Calculated properties

According to transition-state theory on r²SCAN+rVV10, the reaction [C6H7N]* + MoCl5 → [C6H7N]·MoCl5 at a full inhibitor layer of aniline (bound by aniline → C6H6N* + H*; 1.7 per nm²) on bare amorphous HfO<sub>2</sub> substrate (1.19 nm² periodic slab, gas held at 10 Pa) (remark: not checked against measurements; one patch of a glass that a learned potential made; with estimated vibrations) has a log10 of the net rate per site in s⁻¹ at 250 °C, for this reaction in the absence of competing ones of -14.2, a log10 of the net rate per site in s⁻¹ at 400 °C, for this reaction in the absence of competing ones of -6.5 and a log10 of the net rate per site in s⁻¹ at 550 °C, for this reaction in the absence of competing ones of -1.8.
At the transition-state theory on r²SCAN+rVV10 level, the reaction Zr(NMe2)4 → C8H23N4Zr* + H* (by C-H scission; Zr(NMe2)4 = tetrakis(dimethylamido)zirconium) on clean Co(0001) (0.84 nm² periodic slab, gas held at 10 Pa) (remark: this method missed its lab check on sticking probabilities; assumes that the H is carried off; crowded by its periodic images; with estimated vibrations) shows a log10 of the net rate per site in s⁻¹ at 150 °C, for this reaction in the absence of competing ones of 4.2, a log10 of the net rate per site in s⁻¹ at 250 °C, for this reaction in the absence of competing ones of 4.1, a log10 of the net rate per site in s⁻¹ at 350 °C, for this reaction in the absence of competing ones of 4.1 and a log10 of the net rate per site in s⁻¹ at 450 °C, for this reaction in the absence of competing ones of 4.1.
At the transition-state theory on ωB97M-V//r²SCAN+rVV10 level, the reaction O-H* + hexyne → O-(hexyne·H)* (hexyne = 3-hexyne) on amorphous Al2O3 with 7.2 OH per nm² (1.11 nm² cell, gas at 10 Pa) (remark: r2SCAN+rVV10 missed its lab check on sticking probabilities; a lower path may exist; includes a surface proton's move; one patch of a glass that a learned potential made; the product can fall back, so it assumes a further step that takes 1 s; the slab has a lower form) shows a log10 of the net rate per site in s⁻¹ at 150 °C, for this reaction in the absence of competing ones of -16.3, a log10 of the net rate per site in s⁻¹ at 250 °C, for this reaction in the absence of competing ones of -13.5, a log10 of the net rate per site in s⁻¹ at 350 °C, for this reaction in the absence of competing ones of -11.7 and a log10 of the net rate per site in s⁻¹ at 450 °C, for this reaction in the absence of competing ones of -11.6.
At the transition-state theory on HSE06-D3(BJ)//r²SCAN+rVV10 level, the reaction O-H* + MoOCl4 → O-MoOCl3* + HCl at a full inhibitor layer of ethanol (bound by EtOH + OH* → C2H5O* + H2O; 3.4 per nm²), less one molecule per cell, on amorphous SiO<sub>2</sub> with 4.1 OH/nm² (1.45 nm² periodic slab, gas held at 10 Pa) (remark: not checked against measurements; an unconfirmed saddle; one patch of a glass that a learned potential made; the separated products may be too high; the slab has a lower form; with estimated vibrations) shows a log10 of the net rate per site in s⁻¹ at 250 °C, for this reaction in the absence of competing ones of 1.0, a log10 of the net rate per site in s⁻¹ at 400 °C, for this reaction in the absence of competing ones of 0.5 and a log10 of the net rate per site in s⁻¹ at 550 °C, for this reaction in the absence of competing ones of 0.2.
According to transition-state theory on rev-vdW-DF2//r²SCAN+rVV10, the reaction SiH3(NiPr2) → SiH2(NiPr2)* + H* (SiH3(NiPr2) = (diisopropylamino)silane) at a full inhibitor layer of butanethiol (bound by BuSH → C4H9S* + ½ H2; 6.1 per nm²) on bare Cu(111) (1.48 nm² cell, gas at 10 Pa) (remark: not checked against measurements; a surface atom is drawn up, over an unknown barrier; from a constrained structure, not a true saddle; the final products' energy is unknown; with estimated vibrations) has a log10 of the net rate per site in s⁻¹ at 150 °C, for this reaction in the absence of competing ones of -38.0, a log10 of the net rate per site in s⁻¹ at 250 °C, for this reaction in the absence of competing ones of -31.0 and a log10 of the net rate per site in s⁻¹ at 350 °C, for this reaction in the absence of competing ones of -26.2.
According to transition-state theory on r²SCAN+rVV10, the reaction Mo(NtBu)2(NMe2)2 → Mo(NtBu)(NMe2)2* + NtBu* (Mo(NtBu)2(NMe2)2 = bis(tert-butylimido)bis(dimethylamido)molybdenum) at a full inhibitor layer of butylphosphonic acid (bound by BuPO3H2 → PC4H10O3* + ½ H2; 5.9 per nm²) on bare Mo(110) (1.54 nm² cell, gas at 10 Pa) (remark: not checked against measurements; a structure isn't fully relaxed; a surface atom is drawn up, over an unknown barrier; from a constrained structure, not a true saddle; its electronic state is in doubt; the final products' energy is unknown; with estimated vibrations) has a log10 of the net rate per site in s⁻¹ at 150 °C, for this reaction in the absence of competing ones of -92.4, a log10 of the net rate per site in s⁻¹ at 250 °C, for this reaction in the absence of competing ones of -76.0 and a log10 of the net rate per site in s⁻¹ at 350 °C, for this reaction in the absence of competing ones of -64.8.
At the transition-state theory on HSE06-D3(BJ)//r²SCAN+rVV10 level, the reaction AsH3 → AsH2* + H* on bare Si0.5Ge0.5(100), with buckled dimers (p(2×2)) (1.22 nm² cell, gas at 10 Pa) (remark: r2SCAN+rVV10 missed its lab check on sticking probabilities; a by-product's leaving isn't counted; a lower path may exist; one random arrangement of the alloy; the product can fall back, so it assumes a further step that takes 1 s) shows a log10 of the net rate per site in s⁻¹ at 150 °C, for this reaction in the absence of competing ones of 4.5, a log10 of the net rate per site in s⁻¹ at 250 °C, for this reaction in the absence of competing ones of 4.4, a log10 of the net rate per site in s⁻¹ at 350 °C, for this reaction in the absence of competing ones of 3.2 and a log10 of the net rate per site in s⁻¹ at 450 °C, for this reaction in the absence of competing ones of 1.2.
According to transition-state theory on optB88-vdW//r²SCAN+rVV10, the reaction O-H* + MoO2Cl2 → O-MoO2Cl* + HCl at a full inhibitor layer of bis(dimethylamino)dimethylsilane (bound by SiMe2(NMe2)2 + H* → SiC4H12N* + C2H7N; 2.0 per nm²) on β-Si<sub>3</sub>N<sub>4</sub>(0001) with 6.0 OH/nm² and 6.0 NH/nm² (1.50 nm² periodic slab, gas held at 10 Pa) (remark: not checked against measurements; an unconfirmed saddle; the slab has a lower form; with estimated vibrations) has a log10 of the net rate per site in s⁻¹ at 250 °C, for this reaction in the absence of competing ones of -11.3, a log10 of the net rate per site in s⁻¹ at 400 °C, for this reaction in the absence of competing ones of -9.1 and a log10 of the net rate per site in s⁻¹ at 550 °C, for this reaction in the absence of competing ones of -7.7.
According to transition-state theory on optB88-vdW//r²SCAN+rVV10, the reaction MoCl5 → MoCl4* + Cl* at a full inhibitor layer of aniline (bound by aniline + OH* → C6H6N* + H2O; 2.3 per nm²), less one molecule per cell, on hydroxylated m-ZrO<sub>2</sub>(-111) with 4.5 bridging OH/nm² (1.33 nm² periodic slab, gas held at 10 Pa) (remark: not checked against measurements; the product can fall back, so it assumes a further step that takes 1 s; with estimated vibrations) has a log10 of the net rate per site in s⁻¹ at 250 °C, for this reaction in the absence of competing ones of 0.8, a log10 of the net rate per site in s⁻¹ at 400 °C, for this reaction in the absence of competing ones of 0.7 and a log10 of the net rate per site in s⁻¹ at 550 °C, for this reaction in the absence of competing ones of 0.3.
According to transition-state theory on rev-vdW-DF2//r²SCAN+rVV10, the reaction Ru(C6H6)(chd) → Ru(chd)* + C6H6* (Ru(C6H6)(chd) = (benzene)(1,3-cyclohexadiene)ruthenium) at a full inhibitor layer of acetylacetone (enol) (bound by Hacac → C5H7O2* + ½ H2; 2.5 per nm²) on clean Ru(0001) (1.57 nm² periodic slab, gas held at 10 Pa) (remark: not checked against measurements; an upper limit; from a constrained structure, not a true saddle; the final products' energy is unknown; the inhibitors move aside, over an unknown barrier; the true top may be higher; with estimated vibrations) has a log10 of the net rate per site in s⁻¹ at 150 °C, for this reaction in the absence of competing ones of -22.7, a log10 of the net rate per site in s⁻¹ at 250 °C, for this reaction in the absence of competing ones of -18.8 and a log10 of the net rate per site in s⁻¹ at 350 °C, for this reaction in the absence of competing ones of -16.1.
At the transition-state theory on rev-vdW-DF2//r²SCAN+rVV10 level, the reaction Mo(MeCp)(CO)2(NO) → Mo(MeCp)(CO)2(NO)* (between the inhibitors; Mo(MeCp)(CO)2(NO) = dicarbonyl(methylcyclopentadienyl)(nitrosyl)molybdenum) at a full inhibitor layer of acetylacetone (enol) (bound by Hacac → C5H7O2* + ½ H2; 3.4 per nm²), less one molecule per cell, on clean TiN(100) surface (1.78 nm² periodic slab, gas held at 10 Pa) (remark: not checked against measurements; from a constrained structure, not a true saddle; the top may be a constrained point on the way into the layer; with estimated vibrations) shows a log10 of the net rate per site in s⁻¹ at 150 °C, for this reaction in the absence of competing ones of -7.0, a log10 of the net rate per site in s⁻¹ at 250 °C, for this reaction in the absence of competing ones of -6.9 and a log10 of the net rate per site in s⁻¹ at 350 °C, for this reaction in the absence of competing ones of -8.3.
At the transition-state theory on rev-vdW-DF2//r²SCAN+rVV10 level, the reaction [C6H15O3Si]* + Hf(NMe2)4 → NMe2* + [C6H15O3Si]Hf(NMe2)3* (Hf(NMe2)4 = tetrakis(dimethylamido)hafnium) at a full inhibitor layer of trimethoxy(propyl)silane (bound by Si(nPr)(OMe)3 → SiC6H15O3* + ½ H2; 1.8 per nm²) on clean Pt(111) (1.67 nm² periodic slab, gas held at 10 Pa) (remark: not checked against measurements; an unconfirmed saddle; the product can fall back, so it assumes a further step that takes 1 s; with estimated vibrations) shows a log10 of the net rate per site in s⁻¹ at 150 °C, for this reaction in the absence of competing ones of -18.9, a log10 of the net rate per site in s⁻¹ at 250 °C, for this reaction in the absence of competing ones of -18.8 and a log10 of the net rate per site in s⁻¹ at 350 °C, for this reaction in the absence of competing ones of -18.7.
According to transition-state theory on optB88-vdW//r²SCAN+rVV10, the reaction [C2H5O]* + MoCl5 → Cl* + [C2H5O]MoCl4 at a full inhibitor layer of ethanol (bound by EtOH + OH* → C2H5O* + H2O; 3.4 per nm²), less one molecule per cell, on a-MoO<sub>3</sub> with 4.1 OH/nm² (Mo native oxide model) (1.46 nm² periodic slab, gas held at 10 Pa) (remark: not checked against measurements; in the adsorbed product the ligand only bridges to the surface; one patch of a glass that a learned potential made; with estimated vibrations) has a log10 of the net rate per site in s⁻¹ at 250 °C, for this reaction in the absence of competing ones of 4.0, a log10 of the net rate per site in s⁻¹ at 400 °C, for this reaction in the absence of competing ones of 3.5 and a log10 of the net rate per site in s⁻¹ at 550 °C, for this reaction in the absence of competing ones of 2.7.
According to transition-state theory on rev-vdW-DF2//r²SCAN+rVV10, the reaction MoF6 → MoF5* + F* at a full inhibitor layer of pyridine (bound by pyridine → C5H4N* + ½ H2; 4.7 per nm²), less one molecule per cell, on clean W(110) (1.48 nm² periodic slab, gas held at 10 Pa) (remark: not checked against measurements; from a constrained structure, not a true saddle; the adsorbed precursor is ionized, so this holds only at about one per cell; the inhibitors move aside, over an unknown barrier; the rate leaves out the wait in a deeper state, so may be far too fast; the top may be a constrained point on the way into the layer; with estimated vibrations) has a log10 of the net rate per site in s⁻¹ at 250 °C, for this reaction in the absence of competing ones of 4.2, a log10 of the net rate per site in s⁻¹ at 400 °C, for this reaction in the absence of competing ones of 4.1 and a log10 of the net rate per site in s⁻¹ at 550 °C, for this reaction in the absence of competing ones of 4.0.
According to transition-state theory on r²SCAN+rVV10, the reaction Mo(CO)6 → Mo(CO)5* + CO on AlN(0001) fully covered by NH<sub>2</sub> and NH<sub>3</sub> in a 3:1 ratio, one per top Al site (1.00 nm² periodic slab, gas held at 10 Pa) (remark: this method missed its lab check on sticking probabilities; the polar slab has an unscreened field) has a log10 of the net rate per site in s⁻¹ at 150 °C, for this reaction in the absence of competing ones of -11.7, a log10 of the net rate per site in s⁻¹ at 250 °C, for this reaction in the absence of competing ones of -9.4, a log10 of the net rate per site in s⁻¹ at 350 °C, for this reaction in the absence of competing ones of -7.8 and a log10 of the net rate per site in s⁻¹ at 450 °C, for this reaction in the absence of competing ones of -6.6.
At the transition-state theory on rev-vdW-DF2//r²SCAN+rVV10 level, the reaction O-H* + MoO2(acac)2 → O-MoO2(acac)* + Hacac (MoO2(acac)2 = bis(acetylacetonato)dioxomolybdenum) on amorphous TiO<sub>2</sub> with 4.1 OH/nm² (1.46 nm² periodic slab, gas held at 10 Pa) (remark: this method missed its lab check on sticking probabilities; a lower path may exist; a lower, reacted state exists; one patch of a glass that a learned potential made; the saddle may be that of another motion; with estimated vibrations) shows a log10 of the net rate per site in s⁻¹ at 150 °C, for this reaction in the absence of competing ones of 3.0, a log10 of the net rate per site in s⁻¹ at 250 °C, for this reaction in the absence of competing ones of 2.2, a log10 of the net rate per site in s⁻¹ at 350 °C, for this reaction in the absence of competing ones of 1.3 and a log10 of the net rate per site in s⁻¹ at 450 °C, for this reaction in the absence of competing ones of 0.6.
According to transition-state theory on optB88-vdW//r²SCAN+rVV10, the reaction O-H* + Hf(MeCp)2Me(OMe) → O-Hf(MeCp)2Me* + MeOH (Hf(MeCp)2Me(OMe) = methoxo(methyl)bis(methylcyclopentadienyl)hafnium) on model native oxide of Cu: Cu<sub>2</sub>O(100), bridging OH coverage 5.6 per nm² (1.43 nm² periodic slab, gas held at 10 Pa) (remark: r2SCAN+rVV10 missed its lab check on sticking probabilities) has a log10 of the net rate per site in s⁻¹ at 150 °C, for this reaction in the absence of competing ones of 2.1, a log10 of the net rate per site in s⁻¹ at 250 °C, for this reaction in the absence of competing ones of 0.8, a log10 of the net rate per site in s⁻¹ at 350 °C, for this reaction in the absence of competing ones of 0.0 and a log10 of the net rate per site in s⁻¹ at 450 °C, for this reaction in the absence of competing ones of -0.6.